Simulation summary

compound  symmetry  method  lowest optical phonon at the zone centre (negative if imaginary) [cm⁻¹]
YZrP2  R-3m, rhombohedral  HSE06 hybrid DFT  146.6
TiNbCAs  P-6m2, hexagonal  PET-OMat-S (machine-learned potential)  117.8